Computed values

Formula & Symmetry & System & Functional & Result \\
\hline
orthorhombic platinum silicide & - & - & LAK & N(E) within ~0.4 eV of E_F 0.245 states/eV per atom \\
TiSi & Cmmm & - & PW91 & N(E) within ~0.4 eV of E_F 0.623 states/eV per atom \\
trigonal In1 Se2 Ta1 & P3m1 & neutral indium vacancy (V_In), 36-site supercell & GGA-PBE & N(E) within ~0.4 eV of E_F 0.433 states/eV per atom \\
monoclinic Hf1 Si8 Ta1 Ti2 & Pm & neutral titanium antisite on the silicon site (Ti_Si) (site 6 of 8), 24-site supercell & r2SCAN meta-GGA & N(E) within ~0.4 eV of E_F 0.352 states/eV per atom \\
cubic ordered SnAs0.75P0.25 & Pm-3m & - & r2SCAN+SOC & N(E) within ~0.4 eV of E_F 0.334 states/eV per atom \\
monoclinic ordered Ta0.8Nb0.2C & C2/m & tungsten substitutional on tantalum (W_Ta) (site 2 of 2), sublattice concentration 1/12 & r2SCAN meta-GGA & N(E) within ~0.4 eV of E_F 0.315 states/eV per atom \\
C54 titanium disilicide & - & neutral silicon vacancy (V_Si), biaxial ε_∥ = +2.4% on (001), 36 atoms/cell & r2SCAN meta-GGA & N(E) within ~0.4 eV of E_F 0.419 states/eV per atom \\
orthorhombic Nb1 Se4 W1 & Pmmn & - & GFN1-xTB (tight binding) & N(E) within ~0.4 eV of E_F 0.557 states/eV per atom \\
Nb2W2SSe7 & P3m1 & neutral Se vacancy (site 4 of 7), 48-atom cell & GGA-PBE & N(E) within ~0.4 eV of E_F 0.332 states/eV per atom \\
TiTaVMoSi8 & Pmm2 & - & GGA-PBE & N(E) within ~0.4 eV of E_F 0.477 states/eV per atom \\
orthorhombic Al11 Nb2 W2 Zn1 & Immm & middle impurity pair & r2SCAN+SOC & N(E) within ~0.4 eV of E_F 0.232 states/eV per atom \\
monoclinic Ge2 Ni3 Pt1 Si2 & Pm & copper substitutional on nickel (Cu_Ni) (site 6 of 6), doped with 8.33% copper & GGA-PBEsol & N(E) within ~0.4 eV of E_F 0.317 states/eV per atom \\
trigonal C1 Ge1 Si1 Sn1 & P3m1 & boron substitutional on carbon (B_C), doped with 11.1% boron & PBE+D3(BJ) & N(E) within ~0.4 eV of E_F 0.093 states/eV per atom \\
hexagonal Mo1 Se4 Ta1 & P-6m2 & neutral molybdenum vacancy (V_Mo), 24-site supercell & rev-vdW-DF2 & N(E) within ~0.4 eV of E_F 0.717 states/eV per atom \\
monoclinic N3 Nb3 P1 Ta1 & Pm & - & r2SCAN meta-GGA & N(E) within ~0.4 eV of E_F 0.124 states/eV per atom; excess enthalpy over a mechanical mixture of Pmm2 TaNb3N4 and Pmm2 TaNb3P4 222.3 meV/atom \\
LiMg2Pt & R-3m & neutral Mg-on-Li antisite, under +2% of biaxial strain in the (111) plane, 32-atom cell & LDA (VWN) & N(E) within ~0.4 eV of E_F 0.358 states/eV per atom \\
rhombohedral Mo2 N6 W1 Zr3 & R3 & hafnium substitutional on zirconium (Hf_Zr) (site 2 of 3), doped with 11.1% hafnium & GGA-PBE & N(E) within ~0.4 eV of E_F 0.260 states/eV per atom \\
hexagonal Al3 Hf3 Nb2 & P6_3/mcm & - & r2SCAN meta-GGA & N(E) within ~0.4 eV of E_F 0.647 states/eV per atom \\
tetragonal ordered Cu2Sb0.5As0.5 & P4mm & neutral copper vacancy (V_Cu) (next to 2 As, 8 Cu and 2 Sb), 24-site supercell & GGA-PBEsol & N(E) within ~0.4 eV of E_F 0.345 states/eV per atom \\
tetragonal Ge1 S8 V4 & I-4m2 & neutral sulfur vacancy (Vac_S) (4-fold site), 26-site supercell & GGA-PBE & N(E) within ~0.4 eV of E_F 0.494 states/eV per atom; DOS spin polarization near E_F 6.05 %; net magnetic moment of the simulation cell (spin only) 3.858 μB; largest atomic spin magnetic moment 1.122 μB \\
tetragonal Co1 Ni1 Pt1 & I4mm & neutral platinum antisite on the cobalt site (Pt_Co), 27-site supercell & GGA-PBEsol & N(E) within ~0.4 eV of E_F 1.181 states/eV per atom; DOS spin polarization near E_F -54.54 %; net magnetic moment of the simulation cell (spin only) 23.86 μB; largest atomic spin magnetic moment 1.835 μB \\
monoclinic Ge1 Pd1 Pt3 Si3 & Pm & - & LAK & N(E) within ~0.4 eV of E_F 0.253 states/eV per atom \\
V & Im-3m & Ta substituting for V, 1 in 32 & GGA-PBEsol & N(E) within ~0.4 eV of E_F 1.614 states/eV per atom \\
monoclinic Mo3 Te8 V1 & Pm & phosphorus substitutional on tellurium (P_Te) (site 4 of 8), sublattice concentration 1/16 & r2SCAN+D3(BJ) & N(E) within ~0.4 eV of E_F 0.386 states/eV per atom \\